First-principles data

| formula | method | shortest distance across [Å] | interface dipole [eV] |
|---|---|---|---|
| hexagonal ZrB₂(0001) on tetragonal Cu₂CdSiTe₄(103) | r2SCAN+rVV10 | 2.69 | 0.03 |